First-principles data

Formula & Symmetry & System & Theory & Remark & Result & experimental value \\
\hline
AgIn$_{4}$ & I4/m & (001) surface plane, 9.8 Å thick layer & optB86b-vdW & doubtful: it includes the strain energy of another functional's geometry & surface energy 0.44 J/m² & - \\
Ag2CdSnTeS2Se & Cm & - & HSE06 & - & calculated band gap 0.81 eV & - \\
TaWMo$_{2}$S$_{8}$ & Pm & neutral antisite Mo on the S sublattice (site 5 of 8), pure-element reservoirs, 24-atom supercell & SOGGA11 & doubtful: it includes the strain energy of another functional's geometry & formation energy 3.11 eV & - \\
bismuth triselenide & P2$_{1}$/m & (100) surface plane, 21.7 Å thick layer & HSEsol & - & calculated band gap 1.51 eV & bulk Bi2Se3 (tetradymite, R-3m): band gap = 0.27 eV (298 K) \\
hexagonal perovskite barium nickel trioxide & - & Hf at the Ni position, 1/6 substitution & LDA & - & calculated widest gap near the Fermi level 1.053 eV; calculated gap between filled and empty levels 1.053 eV & - \\
PdAu$_{2}$Al$_{6}$ & Immm & (001) surface plane, 12.6 Å thick layer & r2SCAN & - & calculated band gap 0.00 eV & - \\
BaMgO2 & Pnma & (010) surface, 8.7 Å film & HISS & doubtful: it includes the strain energy of another functional's geometry & surface energy 1.25 J/m² & - \\
SrMgAu$_{5}$ & I$\bar{4}$m2 & - & mBEEF & - & density of states within about 0.2 eV of the Fermi level 0.340 states/eV per atom & - \\